Within transition-state theory on r2SCAN+rVV10, the reaction Zn-O + HF → Zn-F + H-O of one molecule with one Zn-O bond in amorphous Zn2SiO4 (at one 2.05 Å bond picked as typical, with the attacked Zn bonded to 4 O, and the leaving O to 1 Si and 2 Zn at angles of 104° and 116° to the bond) (remark: not checked against measurements; a learned potential made the glass; other bonds change too; the search is unsure in glasses with a metal; rough, as the saddle's unstable mode wasn't resolved; no tunnelling or back reaction) is found to have a lg k at 400 °C (rate constant k in s⁻¹, reactant molecule already beside the bond) of 4.3, a log10(r/s⁻¹) for the per-bond rate r at 400 °C and an equilibrium gas pressure of 1 bar of -1.0, a lg k at 900 °C (rate constant k in s⁻¹, reactant molecule already beside the bond) of 7.9 and a log10(r/s⁻¹) for the per-bond rate r at 900 °C and an equilibrium gas pressure of 1 bar of 1.7.
inward S diffusion at Cu(100) (1.7 S nm⁻², incorporation from the most stable surface site into the most stable subsurface site (2.15–4.3 Å deep)) was studied in rev-vdW-DF2 + harmonic transition-state theory (remark: not checked against measurements; the saddle leads to a state with a displaced host atom), where its log₁₀(k/s⁻¹) at 200 °C equals -32.8, its log₁₀(k/s⁻¹) at 300 °C equals -24.9 and its log₁₀(k/s⁻¹) at 400 °C equals -19.3.
Within transition-state theory on r2SCAN+rVV10, the reaction Ta-N + NH3 → Ta-NH2 + H-N of one molecule with one Ta-N bond in amorphous Ta3N5 (at one 2.06 Å bond picked as typical, with the attacked Ta bonded to 5 N, and the leaving N to 4 Ta at angles of 100°, 112° and 134° to the bond) (remark: not checked against measurements; a learned potential made the glass; other bonds change too; may be several orders of magnitude too high; the search is unsure in glasses with a metal; includes the molecule's move from another atom, where it may react more easily; the attacked bond doesn't fully break; no tunnelling or back reaction) is found to have a lg k at 25 °C (rate constant k in s⁻¹, reactant molecule already beside the bond) of -11.3.
Within transition-state theory on r2SCAN+rVV10, the reaction Si-O + NH3 → Si-NH2 + H-O of one molecule with one Si-O bond in a-SiO₂ after densification (one site chosen for a low-lying TS, d(Si–O) = 1.65 Å, ∠Si–O–Si = 123°, 4 O on the attacked Si, 2 Si on the leaving O) (remark: not checked against measurements; the glass is a bond-switching model; may be several orders of magnitude too high; no tunnelling or back reaction) is found to have a lg k at 25 °C (rate constant k in s⁻¹, reactant molecule already beside the bond) of 0.0 and a log10(r/s⁻¹) for the per-bond rate r at 25 °C and an equilibrium gas pressure of 1 bar of -0.2.
S penetration into Ti₅Si₃(0001) (Si/Ti termination) (from the most stable adsorbed state of S to its most stable absorbed state at depth ≤ 2.15 Å, at 2.1 atoms/nm²) was studied in r2SCAN+rVV10 + harmonic transition-state theory on rescaled rev-vdW-DF2 geometries and vibrations (remark: not checked against measurements; the slab may have a lower magnetic state), where its log₁₀(k/s⁻¹) at 200 °C equals -21.7, its log₁₀(k/s⁻¹) at 300 °C equals -15.7 and its log₁₀(k/s⁻¹) at 400 °C equals -11.5.
Within RPBE + harmonic transition-state theory on rescaled rev-vdW-DF2 geometries and vibrations, inward migration of N at the (0001) surface of ferromagnetic Co (weakest-bound atom of a 4.2 atoms/nm² N adlayer (2 per supercell), from its preferred adsorption site to its preferred subsurface site in the top 2.15 Å, others still adsorbed) (remark: not checked against measurements; a lower route may have been missed) is found to have a log₁₀(k/s⁻¹) at 200 °C of -2.1, a log₁₀(k/s⁻¹) at 300 °C of 0.5 and a log₁₀(k/s⁻¹) at 400 °C of 2.4.
Within r2SCAN+rVV10 + harmonic transition-state theory on rescaled rev-vdW-DF2 geometries and vibrations, outward diffusion of O at the Al-terminated NiAl(100) surface (1.5 O atoms/nm², from its most stable site 2.15 to 4.3 Å deep to that up to 2.15 Å deep) (remark: not checked against measurements) is found to have a log₁₀(k/s⁻¹) at 200 °C of 12.2, a log₁₀(k/s⁻¹) at 300 °C of 12.3 and a log₁₀(k/s⁻¹) at 400 °C of 12.5.
outdiffusion of fluorine at the ZrSi₂(021) surface with Si termination (axes c < a < b, 4.9×10¹⁴ F atoms/cm² adlayer (3 per cell), weakest-bound atom, others on the surface, most stable site 2.58–5.16 Å deep → most stable site ≤ 2.58 Å deep) was studied in BEEF-vdW + harmonic transition-state theory on rescaled rev-vdW-DF2 geometries and vibrations (remark: not checked against measurements; the saddle leads to a state with another adatom moved), where its log₁₀(k/s⁻¹) at 200 °C equals 8.2, its log₁₀(k/s⁻¹) at 300 °C equals 9.0 and its log₁₀(k/s⁻¹) at 400 °C equals 9.6.
outward diffusion of O at the TiN(100) surface (1.4 × 10¹⁴ O atoms/cm², migration from the most favorable site 2.15–4.3 Å deep to the most favorable one no deeper than 2.15 Å) was studied in rev-vdW-DF2 + harmonic transition-state theory (remark: not checked against measurements), where its log₁₀(k/s⁻¹) at 200 °C equals -7.8, its log₁₀(k/s⁻¹) at 300 °C equals -4.1 and its log₁₀(k/s⁻¹) at 400 °C equals -1.6.
outward O diffusion at the Al-terminated (110) facet of γ-TiAl (indices of the four-atom cell, the most weakly bound atom of an adsorbed layer of 10.2 O atoms/nm² (7 per cell), with the others left on the surface, from its most stable site up to 2.15 Å deep to that on the surface) was studied in rev-vdW-DF2 + harmonic transition-state theory (remark: not checked against measurements; metastable, as a structure with another adatom moved lies lower; a lower minimum on the inner side makes the barrier from there higher; the saddle leads to a state with another adatom moved), where its log₁₀(k/s⁻¹) at 200 °C equals 6.6, its log₁₀(k/s⁻¹) at 300 °C equals 7.8 and its log₁₀(k/s⁻¹) at 400 °C equals 8.6.
Within RPBE + harmonic transition-state theory on rescaled rev-vdW-DF2 geometries and vibrations, F out-diffusion at the Al-terminated θ-CuAl₂(001) surface (most weakly bound atom of a 9.6 atoms/nm² F adlayer (7 per cell), the rest remaining adsorbed, from its most stable site at a depth of 2.15–5 Å to its most stable subsurface site within 2.15 Å of the surface) (remark: not checked against measurements; the layer reconstructs the surface, and other reconstructions may be lower; a whole plane shifted sideways, so it may depend on the slab's size; the saddle leads to a state with a displaced host atom) is found to have a log₁₀(k/s⁻¹) at 200 °C of 8.1, a log₁₀(k/s⁻¹) at 300 °C of 8.9 and a log₁₀(k/s⁻¹) at 400 °C of 9.5.
inward diffusion of N at the Mo(100) surface (1.3 N atoms/nm², from its most stable site up to 2.15 Å deep to that 2.15 to 4.3 Å deep) was studied in r2SCAN+rVV10 + harmonic transition-state theory on rescaled rev-vdW-DF2 geometries and vibrations (remark: the same calculation in rev-vdW-DF2 missed its lab check; run without spin, though it may be magnetic), where its log₁₀(k/s⁻¹) at 200 °C equals -3.6, its log₁₀(k/s⁻¹) at 300 °C equals -0.7 and its log₁₀(k/s⁻¹) at 400 °C equals 1.3.